Q: What does DFT (PBEsol) give for the (11-20) ScGaAlN3 surface (P3m1, No. 156) (8.1 Å thick)?
A: The average nearest-neighbour interatomic distance is 1.903 Å, the film thickness measured between the outermost atomic centers is 6.845 Å and the min. internuclear distance is 1.809 Å.